Task: estimate the HSE06 on r2SCAN geometries result for an O atom (bonded to 1 In and 2 Ga; 3.46 Å from the defect) at interstitial H (charge +1; as a hydroxyl; nearest metals Ga at 2.4 Å, Ga at 2.5 Å, In at 2.6 Å, In at 2.9 Å and In at 3.1 Å) in amorphous In-Ga-O with In:Ga = 1:2 (remark: such values missed their lab check; a learned potential made the glass).
Answer: NQCC C_Q for ¹⁷O 5.59 MHz

Q: What does HSE06 on r2SCAN geometries give for an O atom (bonded to 2 In and 2 Ga; 3.66 Å from the defect) at an O vacancy holding one H (charge +1; as H on metal; the missing O was bonded to 2 In, 1 Ga and 1 Zn; nearest metals Ga at 2.0 Å, Zn at 2.2 Å, In at 2.4 Å, In at 2.6 Å and In at 2.8 Å) in amorphous multicomponent oxide with In, Ga and Zn cations in a mole ratio of 4:1:1 (remark: such values missed their lab check; a learned potential made the glass)?
A: The NQCC C_Q for ¹⁷O is 2.87 MHz.

Q: What does r²SCAN give for an O atom (bonded to 1 In, 2 Ga and 1 Zn at 1.87 to 2.42 Å) in amorphous InGaZnO4 with a low mass density of 5.24 g cm⁻³ (pristine, quenched model 2) (remark: such values missed their lab check; a learned potential made the glass)?
A: The NQCC C_Q for ¹⁷O is 3.03 MHz and the asymmetry parameter η of the electric field gradient tensor is 0.83.

Q: What does r²SCAN give for an O atom (bonded to 1 In, 1 Ga and 2 Zn; 2.85 Å from the defect) at an O vacancy holding one H (charge +1; as H on metal; the missing O was bonded to 1 Ga and 2 Zn; nearest metals Ga at 1.7 Å, Zn at 1.9 Å, Zn at 2.9 Å, Ga at 3.4 Å and Zn at 3.4 Å) in amorphous multicomponent oxide with In, Ga and Zn cations in a mole ratio of 1:1:4 (remark: such values missed their lab check; a learned potential made the glass)?
A: The NQCC C_Q for ¹⁷O is 1.46 MHz and the asymmetry parameter η of the electric field gradient tensor is 0.87.